Computed values

Within r2SCAN+rVV10, polar o-ZrO2 with 3.12% of the cations replaced by Be and 1.56% of the O sites left vacant as compensation (film orientation (111), biaxial strain -2%, one Zr31BeO63 SQS, switching path: uniform, via Pbcm, oxygen through the cation planes) is found to have a volume per cation at the transition state of 32.50 Å^3 and a calculated energy gap (at the transition state) of 3.56 eV.
Within r2SCAN+rVV10, halite-structured Zn0.67Mg0.33O with a cation-site Li occupancy of 8.33% and compensating oxygen vacancies making up 4.17% of the O sublattice (no applied stress, one SQS realization with cell contents Zn28Mg16Li4O46) is found to have a volume per cation of 18.87 Å^3.
Within r2SCAN+rVV10, polar orthorhombic (Pca21) Hf0.25Zr0.75O2 with La on 12.5% of the cation sites and compensating vacancies on 3.12% of the O sites (stress-free, one quasi-random Zr21Hf7La4O62 cell, uniform polarization reversal with oxygen crossing the cation planes, through Pbcm) (remark: the polar phase is strongly distorted; includes an atom's hop to another site) is found to have a volume per cation at the transition state of 34.64 Å^3 and a calculated energy gap (at the transition state) of 3.60 eV.
Within r2SCAN+rVV10, polar orthorhombic ZrO2 (S.G. 29, Pca21), 1.56% O site vacancies, uncompensated (clamping: polar-phase (001) plane at 0% biaxial strain, orientation: lowest in energy for this phase, cell: Zr32O63) is found to have a volume per cation of 33.84 Å^3 and an average in-plane stress (positive = tensile, negative = compressive) of 0.0 GPa.